Calculated properties

B2GP-PLYP-D3(BJ)//ωB97X-D3(BJ) gives gaseous CF4 (name: carbon tetrafluoride) an IE_v of 15.97 eV.
PBEsol ΔSCF on r2SCAN geometries gives N<sub>i</sub>-O<sub>i</sub> in diamond cubic elemental silicon (charge -1, atom: O with 2 Si at 1.64 to 1.65 Å, part of the defect) (remark: such values missed their lab check; one k-point can split like atoms by about 0.3 eV) an O 1s core-level shift with respect to the oxygen interstitial in the 0 charge state of 0.04 eV.
ωB97M-V//ωB97X-D3(BJ) gives gaseous AlCl2(NCO) (name: dichloro(isocyanato)aluminium) a N 2p character of the orbital vacated on vertical ionization of 48 %, an O 2p character of the orbital vacated on vertical ionization of 29 %, a Cl 3p character of the orbital vacated on vertical ionization of 21 % and an rms radius of the hole orbital for vertical ionization of 2.2 Å.
HSE06 ΔSCF on r2SCAN geometries predicts that an O atom (neighbours Ga at 1.83 Å (which has 4 O), Ga at 1.91 Å (5 O), Ga at 1.93 Å (6 O)) in am-Ga<sub>2</sub>O<sub>3</sub> (defect-free, quenched sample 2) (remark: not checked against measurements; a learned potential made the glass) has an E<sub>B</sub>(O 1s) − ⟨E<sub>B</sub>(O 1s, defect-free film)⟩ of 0.06 eV.
PBEsol ΔSCF on r2SCAN+rVV10 geometries gives a C atom (bonded to H, 2 C and Hf; one of 8 alike) of intact adsorbed Hf(MeCp)2Me(OMe) on hydroxylated monoclinic HfO2(-111), with 2.3 terminal OH and 2.3 bridging OH per nm² (coverage 0.76 per nm²) (remark: its lab check passed, but had no case like this) a BE(C 1s) relative to E<sub>vac</sub> of the surface prior to adsorption (single-line experimental calibration) of 289.61 eV.
PBE0-D3(BJ) on r2SCAN+rVV10 geometries predicts that the reaction Al-O + HF → Al-F + H-O of one molecule with one Al-O bond in Al<sub>2</sub>SiO<sub>5</sub> in non-crystalline form (at one 1.8 Å bond picked as typical, with the attacked Al bonded to 4 O, and the leaving O to 3 Al at angles of 123° and 127° to the bond) (remark: a learned potential made the glass) has a computed electronic gap of the cell at k = 0 before the gas molecule enters of 6.47 eV.
r²SCAN predicts that an O atom (bonded to 3 In and 1 Zn; 2.60 Å from the defect) at interstitial H (charge -1; as H on metal; nearest metals In at 1.7 Å, Zn at 2.4 Å, Zn at 2.4 Å, Zn at 2.5 Å and In at 2.8 Å) in amorphous mixed oxide of indium, gallium and zinc in the atomic proportions 3:1:2 (remark: not checked against measurements; a learned potential made the glass; usually not the lowest form at this charge; without the cell's charged background, about 0.2 eV higher per unit of positive charge; with the core hole its sign may differ) has an initial-state contribution to the O 1s binding energy shift from the average over O atoms in the defect-free film of -0.06 eV and an initial-state chemical shift of the O 1s XPS binding energy from the same atom's defect-free value of -0.35 eV.
r2SCAN+rVV10 predicts that the etch step *Zr + *OH + HCl(g) + H2O(g) → *Zr-Cl + H2O(g) + H2O(g) (HCl turning OH into H2O, with H2O as the proton's relay) on hydroxylated monoclinic ZrO<sub>2</sub> (-111) slab, 4.5 bridging OH per nm² (1.33 nm² cell) has a zero-point vibrational energy correction to the overall reaction energy, separated reactants to separated products of 0.04 eV.